First-principles data

1. In2NSb [P3m1]: PBEsol formation energy per atom 0.16 eV per atom
2. MnFeCr4S8 [F-43m]: PBEsol (remark: not the ground state) formation energy per atom -0.60 eV per atom